## hcp Ba [P63/mmc], (10-10) surface, 7.5 Å film
HSE03 results
E_vac − EF: 2.37 eV
measured: Ba (bcc, Im-3m): work function = 2.52 eV

## V2CSn MAX phase [P63/mmc], (11-20) surface, 7.7 Å film
r2SCAN results
E_vac − EF: 4.09 eV

## Fe3Co5 [P3m1], (11-20) surface, 4.9 Å film
HSE06 results
E_vac − EF: 4.01 eV

## Pd6AuSb2 (palladium gold antimonide) [C2/m, No. 12], (010) face, film thickness 8.3 Å
HSE06 results
E_vac − EF: 4.78 eV

## LaPt4Zn2Al intermetallic [R-3m, No. 166], (10-10) face, film thickness 3.7 Å
HSE06 results
E_vac − EF: 3.52 eV

## TiWCu intermetallic, (100) surface slab, thickness ≈ 8 Å, indices referred to the ordered cell
HSE06 results
E_vac − EF: 3.80 eV

## Ni4ZnO5 (nickel zinc oxide) [C2/m, No. 12], (100) face, film thickness 4.3 Å
PBEsol results
remark: not the ground state
E_vac − EF: 6.48 eV

## ScCoP (scandium cobalt phosphide) [Pnma, No. 62], (010) face, film thickness 9.3 Å
r2SCAN results
E_vac − EF: 3.92 eV

## Au8Ag3Al2 intermetallic [Cmmm, No. 65], (010) face, film thickness 14.9 Å
LDA results
remark: doubtful
E_vac − EF: 4.36 eV

## LaPdGaAl2 intermetallic [Imm2, No. 44], (100) face, film thickness 8.6 Å
HSE12s+SOC results
E_vac − EF: 3.86 eV

## Y2PTe (11-20) [R-3m, No. 166], film thickness 8.1 Å
r2SCAN+SOC results
E_vac − EF: 3.21 eV

## La5FeAg2 intermetallic [Pbam, No. 55], (010) face, film thickness 6.1 Å
PBEsol results
E_vac − EF: 3.20 eV